DFT results

## TiRuRhSn in F-43m
r2SCAN results
mean Bader basin volume V_Bader of Ti: 9.6 Å³
mean Bader basin volume V_Bader of Ru: 18.6 Å³
mean Bader basin volume V_Bader of Rh: 18.1 Å³
mean Bader basin volume V_Bader of Sn: 15.9 Å³

## cubic NaTl2GaF6 in No. 225
r2SCAN results
mean Bader basin volume V_Bader of Na: 7.9 Å³
mean Bader basin volume V_Bader of Tl: 25.9 Å³
mean Bader basin volume V_Bader of Ga: 6.4 Å³
mean Bader basin volume V_Bader of F: 13.7 Å³

## tetragonal TiCu2Zn in No. 123
r2SCAN results
mean Bader basin volume V_Bader of Ti: 11.1 Å³
mean Bader basin volume V_Bader of Cu: 15.0 Å³
mean Bader basin volume V_Bader of Zn: 12.4 Å³

## tetragonal titanium(II) telluride in No. 109
r2SCAN results
mean Bader basin volume V_Bader of Ti: 12.7 Å³
mean Bader basin volume V_Bader of Te: 29.7 Å³